Computed values

Calculations on Cd2SeTe (P3m1) (+1.6% biaxial strain in the (0001) plane, other dimensions held) with PBEsol (remark: without LO-TO splitting) yield a highest optical phonon frequency at Γ of 169 cm-1.
Calculations on hexagonal B2NP (P-6m2, no. 187) with vdW-DF2 (remark: without LO-TO splitting) yield a highest optical phonon frequency at Γ of 1295 cm-1.
With PET-OMat-S (machine-learned potential), we obtain for ZrSi3CGe3 (R3m) (remark: without LO-TO splitting) a highest optical phonon frequency at Γ of 742 cm-1.
Calculations on cubic HgScPd2 (Fm-3m, no. 225) (same cell size and shape as Pd2AuHg) with SevenNet-l3i5 (machine-learned potential) (remark: without LO-TO splitting) yield a highest optical phonon frequency at Γ of 170 cm-1.
Calculations on rutile SnO2 (P42/mnm) (+3% biaxial strain in the (001) plane) with PW91 (remark: without LO-TO splitting) yield a highest optical phonon frequency at Γ of 656 cm-1. Experimentally, unstrained SnO2 (rutile, P42/mnm) has a highest zone-centre phonon of 782 cm⁻¹ (single crystal, B2g).
With WC, we obtain for tetragonal HfO2 (P4_2/nmc, no. 137) (remark: without LO-TO splitting) a highest optical phonon frequency at Γ of 669 cm-1. As measured, HfO2 (monoclinic, P21/c) has a highest zone-centre phonon of 774 cm⁻¹ (highest Raman-active mode, Raman spectroscopy).
With r2SCAN, we obtain for tetragonal PtBaSi3 (I4mm, no. 107) (-1.5% uniaxial strain parallel to [001]) (remark: without LO-TO splitting) a highest optical phonon frequency at Γ of 355 cm-1.
Calculations on hcp Al (P6_3/mmc, no. 194) (-2.4% isotropic strain within the (0001) plane) with SCAN (remark: without LO-TO splitting) yield a highest optical phonon frequency at Γ of 300 cm-1.